monoclinic CsRhP2S7 (space group C2) | hybrid DFT (HSE06) | calculated VBM–CBM gap 2.6 eV
orthorhombic Sr2LaTa3O11 (space group Immm) | hybrid DFT (HSE06) | calculated VBM–CBM gap 4.6 eV
tetragonal LiPuF4 (space group I41/a) | hybrid DFT (HSE06) | calculated VBM–CBM gap 3.7 eV
Ba3Y3ScSe8 (space group R-3m) | hybrid DFT (HSE06) | calculated VBM–CBM gap 0.0 eV